First-principles data

Electrons as charge carriers in full-Heusler Ru2TiGe was studied in HSE06 with spin–orbit coupling, where its 900 K Seebeck coefficient when doped to 1e+18 carriers per cubic centimeter equals 179 uV/K, its 900 K Seebeck coefficient when doped to 1e+19 carriers per cubic centimeter equals -457 uV/K, its 900 K Seebeck coefficient when doped to 1e+20 carriers per cubic centimeter equals -415 uV/K and its 900 K Seebeck coefficient when doped to 1e+21 carriers per cubic centimeter equals -241 uV/K. Within HSE06 with spin–orbit coupling, hole carriers in Al2GeO5 in Cmcm, orthorhombic is found to have a 900 K Seebeck coefficient when doped to 1e+18 carriers per cubic centimeter of 884 uV/K, a 900 K Seebeck coefficient when doped to 1e+19 carriers per cubic centimeter of 686 uV/K, a 900 K Seebeck coefficient when doped to 1e+20 carriers per cubic centimeter of 488 uV/K and a 900 K Seebeck coefficient when doped to 1e+21 carriers per cubic centimeter of 291 uV/K. Electrons in Mg4CdS5 in P3m1 was studied in HSE06 with spin–orbit coupling, where its 900 K Seebeck coefficient when doped to 1e+18 carriers per cubic centimeter equals -451 uV/K, its 900 K Seebeck coefficient when doped to 1e+19 carriers per cubic centimeter equals -253 uV/K and its 900 K Seebeck coefficient when doped to 1e+20 carriers per cubic centimeter equals -74 uV/K. Holes in ZnV2O2F8 in P-1 was studied in HSE06 with spin–orbit coupling (remark: The holes are so heavy that they may hop rather than move in bands, which the calculation assumes), where its 900 K Seebeck coefficient when doped to 1e+18 carriers per cubic centimeter equals 900 uV/K, its 900 K Seebeck coefficient when doped to 1e+19 carriers per cubic centimeter equals 702 uV/K, its 900 K Seebeck coefficient when doped to 1e+20 carriers per cubic centimeter equals 504 uV/K and its 900 K Seebeck coefficient when doped to 1e+21 carriers per cubic centimeter equals 305 uV/K. Within HSE06 with spin–orbit coupling, hole carriers in Sb2O5 (antimony pentoxide) in C2/c, monoclinic is found to have a 900 K Seebeck coefficient when doped to 1e+18 carriers per cubic centimeter of 879 uV/K, a 900 K Seebeck coefficient when doped to 1e+19 carriers per cubic centimeter of 680 uV/K, a 900 K Seebeck coefficient when doped to 1e+20 carriers per cubic centimeter of 482 uV/K and a 900 K Seebeck coefficient when doped to 1e+21 carriers per cubic centimeter of 287 uV/K. Hole carriers in C4H5LiO2 in C2/c, monoclinic was studied in HSE06 with spin–orbit coupling, where its 900 K Seebeck coefficient when doped to 1e+21 carriers per cubic centimeter equals 155 uV/K. Within r²SCAN with spin–orbit coupling, electrons as charge carriers in La3Si3Cl2 in C2/m, monoclinic (remark: The undoped crystal's own electrons and holes change the coefficient by 10 μV/K or more up to 10²¹ per cm³ at 300 K, up to 10²¹ at 600 K and up to 10²¹ at 900 K, and the second set's often at heavier doping and lower temperature too. Those values hang on the overlap, and on giving electrons and holes the same relaxation time. r2SCAN can close a real gap. HSE06 gives these bands no gap) is found to have a 900 K Seebeck coefficient when doped to 1e+18 carriers per cubic centimeter of -26 uV/K, a 900 K Seebeck coefficient when doped to 1e+19 carriers per cubic centimeter of -26 uV/K and a 900 K Seebeck coefficient when doped to 1e+20 carriers per cubic centimeter of -26 uV/K. Within HSE06 with spin–orbit coupling, electrons as charge carriers in Bi3AsTe6 in R3m, rhombohedral is found to have a 900 K Seebeck coefficient when doped to 1e+18 carriers per cubic centimeter of -14 uV/K and a 900 K Seebeck coefficient when doped to 1e+19 carriers per cubic centimeter of -39 uV/K. Electrons as charge carriers in MgZn4Se5 in P3m1, trigonal was studied in HSE06 with spin–orbit coupling, where its 900 K Seebeck coefficient when doped to 1e+18 carriers per cubic centimeter equals -389 uV/K, its 900 K Seebeck coefficient when doped to 1e+19 carriers per cubic centimeter equals -201 uV/K and its 900 K Seebeck coefficient when doped to 1e+20 carriers per cubic centimeter equals -71 uV/K. Electrons as charge carriers in 6H-cadmium iodide in P3m1, trigonal was studied in HSE06 with spin–orbit coupling, where its 900 K Seebeck coefficient when doped to 1e+18 carriers per cubic centimeter equals -664 uV/K, its 900 K Seebeck coefficient when doped to 1e+19 carriers per cubic centimeter equals -466 uV/K, its 900 K Seebeck coefficient when doped to 1e+20 carriers per cubic centimeter equals -273 uV/K and its 900 K Seebeck coefficient when doped to 1e+21 carriers per cubic centimeter equals -112 uV/K. Within HSE06 with spin–orbit coupling, hole carriers in LaAgO2 in P6_3/mmc, hexagonal is found to have a 900 K Seebeck coefficient when doped to 1e+18 carriers per cubic centimeter of 856 uV/K, a 900 K Seebeck coefficient when doped to 1e+19 carriers per cubic centimeter of 657 uV/K, a 900 K Seebeck coefficient when doped to 1e+20 carriers per cubic centimeter of 459 uV/K and a 900 K Seebeck coefficient when doped to 1e+21 carriers per cubic centimeter of 260 uV/K. Within HSE06 with spin–orbit coupling, electrons as charge carriers in CdS (cadmium sulfide) in P6_3mc, hexagonal is found to have a 900 K Seebeck coefficient when doped to 1e+20 carriers per cubic centimeter of -80 uV/K.